Calculated properties

Calculations on CN on Mo(111) (simulation cell of 1.2 nm² in the surface plane) with rev-vdW-DF2 (remark: the surface itself rearranges; at best metastable in rev-vdW-DF2; a forced packing, past saturation; lies above a mixture of thinner and denser layers in rev-vdW-DF2) yield an adlayer formation energy per adsorbate at 16.6 nm⁻², from CH4(g), NH3(g) and H2(g) of 2.20 eV.